DFT results

1. Sn₂Pb₆Se₆TeS (space group Imm2): PET-OMat-S (machine-learned potential) V/N 30.0 Å^3/atom
2. ZnNbVO₆ (space group Cm), ε_[100] = +2%, uniaxial: r²SCAN V/N 11.7 Å^3/atom
3. CoAu5 (space group P4/mmm): LDA V/N 15.8 Å^3/atom
4. Pb₂SeTe (space group P3̄m1): PET-OMAD-S (machine-learned potential) V/N 38.2 Å^3/atom
5. MoRu₁₂ (space group Im3̄), (001)-plane biaxial strain: +0.75%: r²SCAN V/N 14.3 Å^3/atom
6. Re₂GaC (space group P6₃/mmc): PBEsol V/N 12.3 Å^3/atom
7. Sc4RhCo2Hg (space group R-3m): HSE06 (remark: doubtful) V/N 18.0 Å^3/atom
8. Hf2Mo2C3 (space group R-3m): PET-OMat-S (machine-learned potential) V/N 12.8 Å^3/atom